lanthanum osmium oxide La$_3$OsO$_7$ (Cmcm) by r²SCAN -> electron band mass 1.30 m_e
Ba2US6 (P42/nmc) by r2SCAN+rVV10 -> electron band mass 5.80 m_e
magnesium cobalt titanium oxide Mg$_{30}$CoTiO$_{32}$ (P4/mmm) by r2SCAN+U -> electron band mass 16.00 m_e
beta-zinc pyrophosphate by r²SCAN -> electron band mass 0.44 m_e
cesium lanthanum silver sulfide CsLa$_2$Ag$_3$S$_5$ (Cmcm) by r2SCAN+rVV10 -> electron band mass 0.34 m_e
lead telluride (P6$_3$/mmc) by r2SCAN+rVV10 -> electron band mass 0.13 m_e; vs measured: PbTe (halite, Fm-3m): electron mass 0.21 m_e (density-of-states)
CuAsO$_2$ (P$\bar{1}$) by r2SCAN+rVV10 -> electron band mass 1.00 m_e
WMoTe2Se2 (P-6m2) by r2SCAN+rVV10 -> electron band mass 0.47 m_e
bismuth titanium oxide Bi$_8$Ti$_4$O$_{21}$ (C2) by r²SCAN -> electron band mass 4.50 m_e
sodium palladium chloride Na$_6$PdCl$_8$ (Fm$\bar{3}$m) by r²SCAN -> electron band mass 3.90 m_e
calcium bismuth chromium oxide CaBiCrO$_5$ (P2$_1$/c) by r2SCAN+U -> electron band mass 7.30 m_e
lithium cobalt oxide LiCo$_2$O$_4$ (P2/m) by r2SCAN+U -> electron band mass 4.20 m_e